LDA on r2SCAN+rVV10 geometries gives a freestanding (112)-oriented tetragonal HfO2 (P42/nmc) thin film with a thickness of 8 cation layers (indexed in a 3.6 × 3.6 × 5.2 Å basis, double-sided H2O adsorption, 2 per side per 36 Å² cell) (remark: not checked against measurements; it may have no barrier to the lower form; sensitive to the arrangement of H; only metastable) a size of the vacuum-level shift from one face to the other of 0.00 eV.
LDA on r2SCAN+rVV10 geometries gives a vacuum-separated Hf0.5Zr0.5O2 (100) slab containing 6 cation planes and constructed from the antipolar orthorhombic structure (space group Pbca) (orientation given in the axes of a 10.0 × 5.2 × 5.1 Å cell, Hf planes alternating with Zr planes, 1 H2O per surface, in-plane cell area 27 Å²) (remark: not checked against measurements; sensitive to the arrangement of H) a size of the vacuum-level shift from one face to the other of 0.00 eV.